Computed values

Compound, Space group, Method, Result
tetragonal AlPt5Sb, P4/mmm, r²SCAN, states at the Fermi level per eV per atom of its element (Pt 5d) 0.17; states at the Fermi level per eV per atom of its element (Al 3p) 0.11; states at the Fermi level per eV per atom of its element (Sb 5s) 0.006; states at the Fermi level per eV per atom of its element (Sb 5p) 0.059
orthorhombic Zn2Pt3Ba3, Cmcm, r²SCAN, states at the Fermi level per eV per atom of its element (Ba 5d) 0.53; states at the Fermi level per eV per atom of its element (Pt 5d) 0.18; states at the Fermi level per eV per atom of its element (Zn 3d) 0.008
cubic RhV2Ti, F-43m, r²SCAN, states at the Fermi level per eV per atom of its element (Ti 3d) 0.50; states at the Fermi level per eV per atom of its element (V 3d) 0.66; states at the Fermi level per eV per atom of its element (Rh 4d) 0.27
hexagonal ZnSc6As2, P-62m, r²SCAN, states at the Fermi level per eV per atom of its element (Sc 3d) 0.57; states at the Fermi level per eV per atom of its element (Zn 3d) 0.020; states at the Fermi level per eV per atom of its element (As 4s) 0.005; states at the Fermi level per eV per atom of its element (As 4p) 0.067
orthorhombic Ru2ScB3, Cmcm, r²SCAN, states at the Fermi level per eV per atom of its element (Sc 3d) 0.18; states at the Fermi level per eV per atom of its element (Ru 4d) 0.47; states at the Fermi level per eV per atom of its element (B 2p) 0.094
La3Ni7Ga2, R-3m, r²SCAN, states at the Fermi level per eV per atom of its element (La 5d) 0.44; states at the Fermi level per eV per atom of its element (La 4f) 0.059; states at the Fermi level per eV per atom of its element (Ni 3d) 0.38; states at the Fermi level per eV per atom of its element (Ga 4s) 0.014; states at the Fermi level per eV per atom of its element (Ga 4p) 0.29
cubic SnMg3N, Pm-3m, r²SCAN, states at the Fermi level per eV per atom of its element (Sn 5s) 0.025; states at the Fermi level per eV per atom of its element (Sn 5p) 2.18; states at the Fermi level per eV per atom of its element (N 2p) 0.46
V6Mo3Ru, P21/m, r²SCAN, states at the Fermi level per eV per atom of its element (V 3d) 0.62; states at the Fermi level per eV per atom of its element (Mo 4d) 0.36; states at the Fermi level per eV per atom of its element (Ru 4d) 0.25
tetragonal CuRb3F7, P4/mbm, r²SCAN, states at the Fermi level per eV per atom of its element (Cu 3d) 1.19; states at the Fermi level per eV per atom of its element (F 2p) 0.73
orthorhombic RhNb6Ta, Amm2, r²SCAN, states at the Fermi level per eV per atom of its element (Ta 5d) 0.56; states at the Fermi level per eV per atom of its element (Nb 4d) 0.62; states at the Fermi level per eV per atom of its element (Rh 4d) 0.27
tetragonal Co4TaYB4, P4/mmm, r²SCAN, states at the Fermi level per eV per atom of its element (Y 4d) 0.39; states at the Fermi level per eV per atom of its element (Ta 5d) 0.88; states at the Fermi level per eV per atom of its element (Co 3d) 0.73; states at the Fermi level per eV per atom of its element (B 2p) 0.15
orthorhombic AgCo2Zr6, Immm, r²SCAN, states at the Fermi level per eV per atom of its element (Zr 4d) 0.91; states at the Fermi level per eV per atom of its element (Co 3d) 0.46; states at the Fermi level per eV per atom of its element (Ag 4d) 0.083
orthorhombic In2AuY, Cmcm, r²SCAN, states at the Fermi level per eV per atom of its element (Y 4d) 0.75; states at the Fermi level per eV per atom of its element (Au 5d) 0.12; states at the Fermi level per eV per atom of its element (In 5s) 0.082; states at the Fermi level per eV per atom of its element (In 5p) 0.23
orthorhombic Mn2ZrGeC, Cmcm, r²SCAN, states at the Fermi level per eV per atom of its element (Zr 4d) 0.47; states at the Fermi level per eV per atom of its element (Mn 3d) 0.59; states at the Fermi level per eV per atom of its element (Ge 4s) 0.012; states at the Fermi level per eV per atom of its element (Ge 4p) 0.15; states at the Fermi level per eV per atom of its element (C 2p) 0.14
tetragonal Pt5RhLa8, I-4, r²SCAN, states at the Fermi level per eV per atom of its element (La 5d) 1.24; states at the Fermi level per eV per atom of its element (La 4f) 0.16; states at the Fermi level per eV per atom of its element (Rh 4d) 0.25; states at the Fermi level per eV per atom of its element (Pt 5d) 0.17
tetragonal Au2IrSc3, P4/mmm, r²SCAN, states at the Fermi level per eV per atom of its element (Sc 3d) 0.57; states at the Fermi level per eV per atom of its element (Ir 5d) 0.73; states at the Fermi level per eV per atom of its element (Au 5d) 0.087
monoclinic PtSbS4, C2/m, r²SCAN+rVV10, states at the Fermi level per eV per atom of its element (Pt 5d) 0.41; states at the Fermi level per eV per atom of its element (Sb 5s) 0.69; states at the Fermi level per eV per atom of its element (Sb 5p) 0.059; states at the Fermi level per eV per atom of its element (S 3p) 0.64
rhombohedral Al3CuTi2, R-3m, r²SCAN, states at the Fermi level per eV per atom of its element (Ti 3d) 0.81; states at the Fermi level per eV per atom of its element (Cu 3d) 0.072; states at the Fermi level per eV per atom of its element (Al 3p) 0.14
orthorhombic Rh3Ti2Hf3, Immm, r²SCAN, states at the Fermi level per eV per atom of its element (Hf 5d) 0.45; states at the Fermi level per eV per atom of its element (Ti 3d) 0.69; states at the Fermi level per eV per atom of its element (Rh 4d) 0.31
orthorhombic Sn5In7, Pmm2, r²SCAN, states at the Fermi level per eV per atom of its element (In 5s) 0.14; states at the Fermi level per eV per atom of its element (In 5p) 0.29; states at the Fermi level per eV per atom of its element (Sn 5s) 0.088; states at the Fermi level per eV per atom of its element (Sn 5p) 0.42
HfTiAu4, P4/mmm, r²SCAN, states at the Fermi level per eV per atom of its element (Hf 5d) 0.88; states at the Fermi level per eV per atom of its element (Ti 3d) 1.05; states at the Fermi level per eV per atom of its element (Au 5d) 0.060
Ca3GaP, Pnma, r²SCAN+rVV10, states at the Fermi level per eV per atom of its element (Ca 3d) 0.17; states at the Fermi level per eV per atom of its element (Ga 4s) 0.025; states at the Fermi level per eV per atom of its element (Ga 4p) 0.83; states at the Fermi level per eV per atom of its element (P 3p) 0.073
tetragonal CrHfSi, P4/nmm, r²SCAN, states at the Fermi level per eV per atom of its element (Hf 5d) 0.45; states at the Fermi level per eV per atom of its element (Cr 3d) 0.48; states at the Fermi level per eV per atom of its element (Si 3p) 0.15
tetragonal Ga2V6C, I4/mmm, r²SCAN, states at the Fermi level per eV per atom of its element (V 3d) 0.58; states at the Fermi level per eV per atom of its element (Ga 4s) 0.004; states at the Fermi level per eV per atom of its element (Ga 4p) 0.059; states at the Fermi level per eV per atom of its element (C 2p) 0.027